First-principles data

## B2 AlCo
PW91 results
electronic density of states near the Fermi level (within about 0.2 eV): 0.400 states/eV per atom

## CrVCN (P4/mmm), fixed CrTiCN cell
LAK results
electronic density of states near the Fermi level (within about 0.2 eV): 0.503 states/eV per atom
avg. Fermi velocity vF: 4.161 10⁵ m/s
spin polarization around the Fermi energy: -15.40 %
maximum local spin moment: 2.387 μB

## VN (vanadium nitride) (P-6m2), fixed NbN cell
r²SCAN results
remark: doubtful
electronic density of states near the Fermi level (within about 0.2 eV): 0.155 states/eV per atom

## TaNbAl6 (Cmmm)
WC results
electronic density of states near the Fermi level (within about 0.2 eV): 0.136 states/eV per atom

## LaVSe4 (lanthanum vanadium selenide) (P2/m)
rVV10 results
electronic density of states near the Fermi level (within about 0.2 eV): 0.626 states/eV per atom
spin polarization around the Fermi energy: 56.93 %
maximum local spin moment: 1.297 μB

## CoCu3 intermetallic (P-6m2)
GGA-PBEsol results
electronic density of states near the Fermi level (within about 0.2 eV): 0.642 states/eV per atom
avg. Fermi velocity vF: 4.409 10⁵ m/s
spin polarization around the Fermi energy: -48.08 %
maximum local spin moment: 1.631 μB

## purple plague (AuAl2)
WC results
electronic density of states near the Fermi level (within about 0.2 eV): 0.306 states/eV per atom
avg. Fermi velocity vF: 10.94 10⁵ m/s

## Sr2BiNbS6 (strontium bismuth niobium sulfide) (P4/mmm)
GGA-PBE results
electronic density of states near the Fermi level (within about 0.2 eV): 0.150 states/eV per atom

## ZrN (zirconium nitride) (P6_3/mmc)
GGA-PBE results
electronic density of states near the Fermi level (within about 0.2 eV): 0.275 states/eV per atom
modulus of rigidity (Hill average): 143.8 GPa
E_VRH: 360.1 GPa
second-order elastic constant C11: 465.2 GPa
second-order elastic constant C12: 135.8 GPa
second-order elastic constant C13: 115.6 GPa
expt.: ZrN (cubic rocksalt, Fm-3m): shear modulus = 157 GPa; ZrN (fcc, Fm-3m): Young's modulus = 510 GPa

## La2AsN2 (I4/mmm), at 2 GPa
PBEsol+SOC results
remark: doubtful
electronic density of states near the Fermi level (within about 0.2 eV): 0.886 states/eV per atom

## Sb (antimony) (Pm-3m), at 8 GPa
PBE+D3(BJ) results
remark: doubtful
electronic density of states near the Fermi level (within about 0.2 eV): 0.423 states/eV per atom

## CaZn2Pb2 intermetallic (P4/nmm)
GGA-PBEsol results
electronic density of states near the Fermi level (within about 0.2 eV): 0.285 states/eV per atom